First-principles data

With r²SCAN+rVV10, we obtain for a surface W atom (bonded to 10 W, and to N of the adsorbate; 0.1 Å above the adsorbate-free surface's top heavy atom; one of 2 alike) beside intact adsorbed 1,2,4-triazole on clean W(110) surface (coverage = 0.88/nm2) a shortest W–W bond of 2.71 angstrom, a longest W–W bond length of 3.21 angstrom and a tungsten–nitrogen bond distance to the adsorbate of 2.15 angstrom.